2H beta-GaSe, isolated sheet, 1-layer by LDA => cleavage energy 0.14 J/m²
SnZrS4 (P2/m, No. 10), isolated sheet, 2 layers thick by rVV10 => cleavage energy 0.37 J/m²
GaS (R-3m, No. 166), isolated sheet, 4 layers thick by PBE+D3(BJ) => cleavage energy 0.31 J/m²
BiSbSeTe2 (R3m, No. 160), isolated sheet, 3 layers thick by PBE+D3(BJ) => cleavage energy 0.45 J/m²